Computed values

wurtzite AlN with B on 8.33% of the cation sites and Y on 8.33% of the cation sites, stress-free, one quasi-random Al40B4Y4N48 cell, uniform polarization reversal through the layered hexagonal structure | r2SCAN+rVV10 | ferroelectric polarization Ps along c, half of the total reversal 2P_s: 131.2 μC cm⁻² | average anion displacement relative to the cations: 1.164 Å | effective charge of an anion over its travel: -2.97 e
gaseous V(NH2), name: amidovanadium | binary-encounter-Bethe (BEB) theory on G0W0 levels//ωB97X-D3(BJ) (remark: not checked against measurements) | kiz (Maxwellian, Te = 2 eV): 1.2e-15 m³/s | kiz (Maxwellian, Te = 3 eV): 5.5e-15 m³/s | kiz (Maxwellian, Te = 5 eV): 2.2e-14 m³/s | kiz (Maxwellian, Te = 10 eV): 8e-14 m³/s
4H-SiC(000-1), with one H on each top C atom, etch step (*Si)3CH + F(g) → (*Si)3C• + HF(g) (F• taking H), 0.98 nm² cell | HSE06-D3(BJ)//r2SCAN+rVV10 with a CCSD(T) cluster correction (remark: this method missed its lab check on barriers; no saddle was found; on the hexagonally stacked one of this polytype's two terraces; semilocal DFT tends to lower or remove radicals' barriers; the barrier from the intact adsorbed state is unknown) | effective barrier including desorption, defined as the largest rise from any state to a later state: 0.34 eV
wurtzite ZnO [P63mc], interstitial N, charge +1, 2 unpaired electrons | DFT-PBEsol (remark: from a small supercell, whose images affect the defect strongly) | nearest-neighbor N–O distance: 1.27 Å | radial force constant of the shortest N–O pair: 50.2 eV/Å² | nearest-neighbor N–Zn distance (2 Zn atoms): 2.01 Å | longitudinal force constant ΦL(N–Zn) for the 2 Zn atoms nearest to N: 4.4 eV/Å²
silicon-rich amorphous SiN:H containing 13 at.% hydrogen (modeled as Si₅₂N₅₆H₁₆), one NH3 molecule, at one cell's bottleneck, in a ring of 10 Si and 6 N atoms, centred 1.33 Å from the nearest atom of the undisturbed glass, closest contact H to H 1.65 Å | r2SCAN+rVV10 (remark: the glass is a bond-switching model; for the intact gas, which may also react with the glass; a lower path may be missing) | hop length d over the migration barrier: 3.4 Å | net displacement of the most displaced host atom in the barrier-crossing event: 1.5 Å | saddle-point energy of that single hop relative to its higher-energy endpoint (lower-precision settings): 1.40 eV | hopping barrier for that one jump from its deeper minimum, using coarser settings: 1.59 eV
MgZnO₂ in space group Pmc2₁ doped to 1.3×10²¹ cm⁻³ with Sb on the Zn sublattice (6.25% of sites), chemically ordered alloy, neutral supercell dopants, host r2SCAN lattice constants, m site symmetry, SOC neglected | DFT-r2SCAN (remark: not checked against measurements; another form is close in energy, and other methods may prefer it) | Fermi energy above the conduction band edge for jellium doping of the pure host to the same electron density: 1.101 eV
step from Ti(CH₃)Cl₃* + H* to Ti(CH₃)Cl₂* + HCl* on the C49-TiSi₂(021) slab terminated by silicon (axes chosen so that b > c > a) | harmonic transition-state theory on r2SCAN+rVV10//rev-vdW-DF2 (remark: the same calculation in rev-vdW-DF2 missed its lab check on barriers; the surface itself rearranges; only an estimate, as no saddle converged) | log10 of the reverse rate constant in s⁻¹ at 300 °C, per site at unit coverages: 7.4
monoclinic gallium oxide, (Li(Ga) + F(O)) complex, charge 0, spin 1/2, on the Ga site with 4 O at a mean 1.84 Å and the O site with 3 Ga at a mean 1.91 Å, about C1 symmetry, nucleus: Ga with 4 O at 1.82 to 1.89 Å, 1.89 Å from the atom with the most spin | DD-PBE0 on HSE06 geometries | integrated spin magnetization in the atom's Voronoi volume: -0.006 electrons
Ir [Fm-3m], Se on Ir's site at the coherent twin boundary on (111) | DFT-r2SCAN (remark: this method missed its lab check) | change in fault energy per 1% of sites, estimated for a dilute random solid solution: -11.1 mJ/m²
Si(100)-(2×1) with 0.5 ML OH and 0.5 ML H (one of each on every dimer, OH all on one side of the row), band of the rock of CH3 bonded to C (mixed with the rock of CH3 bonded to N; the highest in wavenumber of 3 such; 2 modes per cell) at the reacting site after the step O-H* + Hf(NEtMe)4 → O-Hf(NEtMe)3* + HNEtMe, 1.2 nm² surface cell | r2SCAN+rVV10 (remark: not checked against measurements; the product may have lower forms) | IR intensity per cell with the field normal to the surface: 9.5 km/mol
β-Si3N4(0001) with 6.0 NH2 and 6.0 NH per nm², band of the C-C stretch of CH bonded to two C (mixed with the Si-C stretch of C bonded to two C and Si; bend of CH bonded to two C; the 3rd highest in wavenumber of 3 such; one mode per cell) at the reacting site after the step N-H* + SiPh(OMe)3 → N-SiPh(OMe)2* + MeOH, 1.5 nm² cell | DFT-PBEsol (remark: not checked against measurements; the product may have lower forms) | IR intensity per cell with the field normal to the surface: 7.7 km/mol
amorphous gallium-zinc oxide (1:1 Ga:Zn), Ga atom (bonded to 4 O; 3.54 Å from the defect) at interstitial H (charge -1; as H on metal; nearest metals Zn at 1.7 Å, Zn at 1.7 Å, Ga at 2.6 Å, Ga at 3.0 Å and Zn at 3.4 Å) | HSE06 on r2SCAN geometries (remark: such values missed their lab check; a learned potential made the glass; the structure isn't a minimum in HSE06; usually not the lowest form at this charge) | C_Q(⁷¹Ga): 17.1 MHz
α-cristobalite SiO₂(101) with a single-silanol density of 4.9 nm⁻², band of the O-H stretch of weakly hydrogen-bonded OH bonded to Si (the 2nd highest in wavenumber of 3 such; one mode per cell) at the reacting site after the step Hf-O-H* + TiCl4 → Hf-O-TiCl3* + HCl (earlier: HfCl4 binds at O-H and loses Cl as HCl, then H2O replaces the grafted group's Cl with OH, releasing HCl (three times)), 1.6 nm² surface cell | rev-vdW-DF2 (remark: such values missed their lab check in r2SCAN+rVV10; the product may have lower forms) | band position (harmonic approximation): 3577 1/cm
amorphous indium-gallium oxide (2:1 In:Ga), O atom (bonded to 2 In and 2 Ga at 2.11 to 2.21 Å), quenched structure 6, no defects | HSE06 on r2SCAN geometries (remark: such values missed their lab check; a learned potential made the glass) | ¹⁷O C_Q: -2.95 MHz
zinc-blende gallium phosphide [F4̄3m], Gaᵢ, μ_tot(q = +3) = 0 μB, μ_tot(q = +2) = 1 μB | DFT-HSE06 | ΔQ (+3/+2): 1.02 amu^½ Å | maximum ionic displacement between the +3 and +2 charge states: 0.05 Å
monoclinic HfO₂(001) after amination, with bridge-bonded NH₂ at 3.8 nm⁻² and bridge-bonded OH at 3.8 nm⁻², surface Hf atom (bonded to 6 O; 1.7 Å below the adsorbate-free surface's top heavy atom) beside reacted Hf(NMe2)4 (turned into C8H25HfN4 (with H from the slab, on N and O)), surface concentration Γ = 0.95 nm⁻² | PBEsol ΔSCF on r2SCAN+rVV10 geometries (remark: its lab check passed, but had no case like this; the surface is metastable, as it has a lower form; other products may be lower; less sure for a transition metal in a compound) | binding energy offset of the hafnium 4f7/2 photoemission peak from the substrate's own peak: -0.43 eV
hydroxylated α-Al2O3(0001), with 15.3 bridging OH per nm², surface O atom (bonded to 2 Al, and to Al of the adsorbate; accepting an H bond from O; level with the adsorbate-free surface's top heavy atom) beside the adsorbed product of the step O-AlMe2* → O-Al(CH2)* + CH4 (earlier: AlMe3 monomer binds at O-H and loses Me as CH4), coverage 0.73 per nm² | PBEsol ΔSCF on r2SCAN+rVV10 geometries (remark: its lab check passed, but had no case like this; the product may have lower forms) | O 1s BE (vs. E_vac of the adsorbate-free surface, one-point calibration to experiment): 533.87 eV | binding energy offset of the oxygen 1s photoemission peak from the substrate's own peak: -0.47 eV
ruthenium monosilicide [Pm3̄m], Cu(Si), Δμi ≤ 0 and vacancy E_f ≥ 0 as the only bounds on the rich limits, no limits from other compounds | DFT-r2SCAN (remark: not checked against measurements; may not be converged with the cell's size) | Cu impurity formation energy in the Ru-rich limit, referenced to bulk Cu: 0.33 eV | Cu impurity formation energy in the Si-rich limit, referenced to bulk Cu: 0.60 eV
gas-phase formation of GeCl₃OC(CH₃)(O) and HCl from GeCl₄ and CH₃C(O)OH by protonolysis | PBE0-D3(BJ)//ωB97X-D3(BJ) (remark: the same calculation in ωB97M-V missed its lab check on activation energies) | enthalpy of the singlet transition state relative to the separated reactants at 298 K: 53.2 kJ mol⁻¹
the product complex of the gas-phase ligand exchange Ru(acac)2(CO)2 + AlCl3 → Ru(acac)Cl(CO)2 + Al(acac)Cl2, singlet; acac: acetylacetonate | ωB97X-D3(BJ) | length of the Ru–O bond that is cleaved in the reaction: 4.14 Å | Mayer bond index of the Ru-O bond that the reaction cleaves: 0.00 | length of the Al–Cl bond that is cleaved in the reaction: 2.69 Å | Mayer bond index of the Al-Cl bond that the reaction cleaves: 0.34 | Ru-Cl bond distance (bond that forms during the reaction): 2.39 Å | Ru-Cl MBO (bond formed on reaction): 0.67
an extra Be atom in amorphous Ta75Si25, relaxed from the largest voids, mean over sites | DFT-r2SCAN (remark: this method missed its lab check; a learned potential made the glass; single hops understate the barrier to diffusion) | lowest single-hop migration barrier: 1.18 eV | saddle-point energy of the lowest-barrier hop relative to bulk Be: 1.31 eV
hexagonal La2O3 [P-3m1], Ti on La's site, net spin 0 μB at charge -1 and 1 μB at charge -2 | DD-r2SCAN (remark: the spin is unsure; a lower electronic state was found; the host also self-traps holes; such values missed their lab check) | vertical emission energy for radiative capture of a hole by the defect in charge state -2: 4.23 eV
(001)-oriented polar orthorhombic HfO₂ (space group Pca2_1) between short-circuited (110)-oriented molybdenum electrodes, 8 cation planes thick, bcc Mo strained to fit the film, abrupt single-domain model, polarization counted from cubic fluorite, with 1 O added for each outermost cation at its top interface, polarized away from the top interface, planes counted from the interface that the polarization points away from | r2SCAN+rVV10 (remark: not checked against measurements) | mean net Bader charge on the cations of cation layer 1: 2.64 e | mean net Bader charge on the cations of cation layer 2: 2.66 e | mean net Bader charge on the cations of cation layer 3: 2.66 e | mean net Bader charge on the cations of cation layer 4: 2.66 e | mean net Bader charge on the cations of cation layer 5: 2.66 e | mean net Bader charge on the cations of cation layer 6: 2.66 e
the gas-phase protolysis WOF4 + (CH3)2NNH2 → WO(CH3N(CH3)NH)F3 + HF | ωB97M-V//ωB97X-D3(BJ) (remark: this method missed its lab check on activation energies; the saddle lies below the separated products) | enthalpy of the singlet transition state relative to the separated reactants at 298 K: -16.8 kJ mol⁻¹
bare Al(111) surface, ordered monolayer of the amine C8H19N (R-NH2 → RNH2*, R = octyl), Γ = 3.63 molecules nm⁻², 1/cell | optB88-vdW on rev-vdW-DF2 geometries (remark: not checked against measurements; a thicker slab binds a little more weakly) | per-molecule reaction energy ΔEr (from the uncoated surface and gaseous reactant, ΔEr < 0 favorable): -1.58 eV
reaction Al(Me-amd)(CH3)* → Al(CH3)* + Me-amd* on Al/Cu-terminated η2-CuAl(001) (axes b < c < a), Me-amd: N,N'-dimethylacetamidinate | RPBE//rev-vdW-DF2 (remark: this method puts whole depositions too far uphill) | reaction energy relative to isolated adsorbed species, without coadsorbate interactions: 0.01 eV
aqueous oxidation of an edge SiH₂-Si linkage in an H-terminated 10-atom Si cluster that represents the (100) surface, by H₂O₂ in the presence of HF, one-step oxidation by 1 molar preassociated etchant with 3 added explicit waters | ωB97M-V/SMD//B3LYP-D4 (remark: this method missed its lab check; the change with temperature is unreliable) | Gibbs free energy barrier at 80 °C (largest rise from the reactants or any preceding minimum): 134.0 kJ mol⁻¹ | decadic logarithm of the Eyring–Polanyi rate per bond in s⁻¹ at 80 °C with the pre-formed etchant complex at 1 mol dm⁻³: -7.0
OH-terminated monoclinic ZrO₂(001) (7.5 bridging OH nm⁻²), band of the O-H stretch of OH bonded to two Zr (one mode per cell) at the reacting site after the step O-H* + HfCl4 → O-HfCl3* + HCl, 1.1 nm² surface cell | DFT-PBEsol (remark: the product may have lower forms) | ⟨d⟩ of the stretching bonds: 0.971 Å
anatase (titanium dioxide), (Y(Ti) + Al(Ti)) complex, charge 0, atom: O with 1 O at 1.50 Å, 1 Al at 1.90 Å, 1 Ti at 2.13 Å and 1 Y at 2.28 Å, 1.9 Å from the defect | DFT-r2SCAN | O Bader charge q (ground state): -0.81 e | O Bader charge variation ΔQ with respect to the perfect lattice: 0.35 e
an extra Mo atom in amorphous Ge2As3Se5, charge +3, Fermi level at mid-gap, mean over cells' lowest sites | DFT-r2SCAN (remark: not checked against measurements; a learned potential made the glass; the guest binds to a flaw of the glass in some cells) | E_sol vs. bulk Mo: 1.85 eV | solution energy relative to a free Mo atom: -3.76 eV
the intermediate in the aqueous cleavage of the In-N bond of In(OH)F(H2O)-NHIn(OH)2(H2O) (a cluster model of InN) by H2O2 (keeping its O-O bond), 3 further explicit waters, etchant at 1 mol/L, a path on which the metal first binds the new group; at this point: with the bond whole and a new group other than water on the metal | ωB97M-V/SMD//B3LYP-D4 | In-N WBO (bond to leaving group): 0.41 | IAO partial charge of the central In: 1.56 e | IAO charge on the leaving N: -1.01 e
tantalum [Im3̄m], iridium replacing tantalum at the pure edge (1/2)⟨111⟩ dislocation, dislocation with b = 1/2⟨111⟩ lying along ⟨112⟩ in the (110) slip plane, defect–image distance 8.0 Å along the line | r2SCAN on PBEsol geometries (remark: this method missed its lab check) | dislocation binding energy Eb (Eb > 0 means attraction): 0.21 eV